DFT results

PBEsol+DMFT run on monoclinic As2Te3, Mo(As) defect (6-fold site), x_Mo = 8.33% finished: largest local d moment surviving at long times in the paramagnet = 2.603 Bohr magnetons, largest instantaneous d-electron local moment = 2.924 Bohr magnetons
PBEsol+DMFT run on chalcopyrite AgAlTe2, Ti(Al) defect, x_Ti = 10% finished: largest local d moment surviving at long times in the paramagnet = 1.111 Bohr magnetons, largest instantaneous d-electron local moment = 1.650 Bohr magnetons
PBEsol+DMFT run on TiIrCoSi in F-43m, Mg substituting for Ti, 12.5% Mg (remark: not the ground state) finished: largest local d moment surviving at long times in the paramagnet = 1.156 Bohr magnetons, largest instantaneous d-electron local moment = 1.621 Bohr magnetons
PBEsol+DMFT run on Li1 Ni1 O4 P1 in Cmcm, orthorhombic, Sb(P) defect, substitution level 1/6 finished: largest local d moment surviving at long times in the paramagnet = 1.889 Bohr magnetons, largest instantaneous d-electron local moment = 1.918 Bohr magnetons
PBEsol+DMFT run on Ba1 Mn1 Ni1 P2 in I-4m2, tetragonal, Cd(Mn) defect, substitution level 1/5 finished: largest local d moment surviving at long times in the paramagnet = 1.037 Bohr magnetons, largest instantaneous d-electron local moment = 2.210 Bohr magnetons
PBEsol+DMFT run on Ir4 La2 Si3 V1 in P-4m2, tetragonal finished: largest local d moment surviving at long times in the paramagnet = 0.558 Bohr magnetons, largest instantaneous d-electron local moment = 1.891 Bohr magnetons
PBEsol+DMFT run on Cr1 Mn4 W1 in F-43m, cubic, Cu(Cr) defect, substitution level 1/4 finished: largest local d moment surviving at long times in the paramagnet = 0.952 Bohr magnetons, largest instantaneous d-electron local moment = 2.311 Bohr magnetons
PBEsol+DMFT run on Ir2 Pt1, (010)-cut slab, t ≈ 12 Å, outermost Ir atoms replaced with Rh finished: largest local d moment surviving at long times in the paramagnet = 0.141 Bohr magnetons, largest instantaneous d-electron local moment = 1.302 Bohr magnetons, quasiparticle mass enhancement = 1.050
PBEsol+DMFT run on K2MnCl4Br2 in I4/mmm, (101) surface, 11.3 Å film finished: largest local d moment surviving at long times in the paramagnet = 3.305 Bohr magnetons, largest instantaneous d-electron local moment = 3.512 Bohr magnetons
PBEsol+DMFT run on mullite-type Bi2Fe4O9, As(Bi) defect, substitution level 1/4 (remark: not the ground state) finished: largest local d moment surviving at long times in the paramagnet = 4.718 Bohr magnetons, largest instantaneous d-electron local moment = 4.744 Bohr magnetons
PBEsol+DMFT run on MnHgTe2 in R-3m, (11-20) surface, 7.6 Å film finished: largest local d moment surviving at long times in the paramagnet = 3.683 Bohr magnetons, largest instantaneous d-electron local moment = 3.816 Bohr magnetons
PBEsol+DMFT run on HP-Bi2O3 in P31c, Pd substituting for Bi (5-fold site), 6.25% Pd finished: largest local d moment surviving at long times in the paramagnet = 0.760 Bohr magnetons, largest instantaneous d-electron local moment = 1.194 Bohr magnetons
PBEsol+DMFT run on Ir1 Rh8(001) in I4/mmm, tetragonal, slab thickness = 5.7 Å finished: largest local d moment surviving at long times in the paramagnet = 0.164 Bohr magnetons, largest instantaneous d-electron local moment = 1.321 Bohr magnetons, quasiparticle mass enhancement = 1.253
PBEsol+DMFT run on gamma2-Mn5Al8 in R3m, rhombohedral finished: largest local d moment surviving at long times in the paramagnet = 2.338 Bohr magnetons, largest instantaneous d-electron local moment = 2.862 Bohr magnetons
PBEsol+DMFT run on Mg3VRh4 in P4/mmm, (110) surface, 4.3 Å film finished: largest local d moment surviving at long times in the paramagnet = 0.376 Bohr magnetons, largest instantaneous d-electron local moment = 1.900 Bohr magnetons, quasiparticle mass enhancement = 1.283
PBEsol+DMFT run on Nb2AlC MAX phase finished: largest local d moment surviving at long times in the paramagnet = 0.093 Bohr magnetons, largest instantaneous d-electron local moment = 1.695 Bohr magnetons
PBEsol+DMFT run on FeCo3Ni3 in P63/m, neutral Co vacancy, 28-atom cell finished: largest local d moment surviving at long times in the paramagnet = 2.508 Bohr magnetons, largest instantaneous d-electron local moment = 2.744 Bohr magnetons
PBEsol+DMFT run on TiAl3-type Pd3In finished: largest local d moment surviving at long times in the paramagnet = 0.015 Bohr magnetons, largest instantaneous d-electron local moment = 0.683 Bohr magnetons
PBEsol+DMFT run on MoI3 in Pmmn finished: largest local d moment surviving at long times in the paramagnet = 2.200 Bohr magnetons, largest instantaneous d-electron local moment = 2.593 Bohr magnetons
PBEsol+DMFT run on C2 Mo2 Ta1 in C2/m, monoclinic finished: largest local d moment surviving at long times in the paramagnet = 0.098 Bohr magnetons, largest instantaneous d-electron local moment = 1.758 Bohr magnetons, quasiparticle mass enhancement = 1.105
PBEsol+DMFT run on Cd1 Mn1 Nb1 O6 Zn1 in P1, triclinic finished: largest local d moment surviving at long times in the paramagnet = 3.888 Bohr magnetons, largest instantaneous d-electron local moment = 3.970 Bohr magnetons
PBEsol+DMFT run on F2 Mn1 O6 S2 in P-3, trigonal, 2D form, N = 2 layers finished: largest local d moment surviving at long times in the paramagnet = 4.862 Bohr magnetons, largest instantaneous d-electron local moment = 4.876 Bohr magnetons
PBEsol+DMFT run on Ru2 W1 Zn1(110) in Fm-3m, cubic, slab thickness = 4.3 Å finished: largest local d moment surviving at long times in the paramagnet = 0.136 Bohr magnetons, largest instantaneous d-electron local moment = 1.513 Bohr magnetons, quasiparticle mass enhancement = 1.169
PBEsol+DMFT run on Ta2NbGe2 in P4/mbm finished: largest local d moment surviving at long times in the paramagnet = 0.106 Bohr magnetons, largest instantaneous d-electron local moment = 1.715 Bohr magnetons, quasiparticle mass enhancement = 1.043
PBEsol+DMFT run on Ge1 N2 Si1 V4 in P-6m2, hexagonal, Ga(Ge) defect, substitution level 1/4 finished: largest local d moment surviving at long times in the paramagnet = 0.302 Bohr magnetons, largest instantaneous d-electron local moment = 1.852 Bohr magnetons
PBEsol+DMFT run on Fe3 Ge2 Ti2 in R3m, rhombohedral, v(Ge)× defect (11-fold site), 28-site supercell finished: largest local d moment surviving at long times in the paramagnet = 0.957 Bohr magnetons, largest instantaneous d-electron local moment = 1.952 Bohr magnetons
PBEsol+DMFT run on L12 CrPt3 in Pm-3m, Li substituting for Cr, 1 in 8 finished: largest local d moment surviving at long times in the paramagnet = 3.600 Bohr magnetons, largest instantaneous d-electron local moment = 3.824 Bohr magnetons
PBEsol+DMFT run on Co1 Ga1 Mn2 in F-43m, cubic finished: largest local d moment surviving at long times in the paramagnet = 3.246 Bohr magnetons, largest instantaneous d-electron local moment = 3.478 Bohr magnetons
PBEsol+DMFT run on alpha-NiMoO4, H(O) defect (site 5 of 5), substitution level 1/16 finished: largest local d moment surviving at long times in the paramagnet = 1.851 Bohr magnetons, largest instantaneous d-electron local moment = 1.900 Bohr magnetons
PBEsol+DMFT run on BaCo2S3 in Cmcm, Br substituting for S (4-fold site), 1 in 12 finished: largest local d moment surviving at long times in the paramagnet = 1.539 Bohr magnetons, largest instantaneous d-electron local moment = 1.867 Bohr magnetons
PBEsol+DMFT run on As2 Nb1 Si2 Ti1 in P4mm, tetragonal finished: largest local d moment surviving at long times in the paramagnet = 0.085 Bohr magnetons, largest instantaneous d-electron local moment = 1.711 Bohr magnetons
PBEsol+DMFT run on Ca2 Mo1 O6 Sc1 in C2/m, monoclinic finished: largest local d moment surviving at long times in the paramagnet = 0.712 Bohr magnetons, largest instantaneous d-electron local moment = 1.636 Bohr magnetons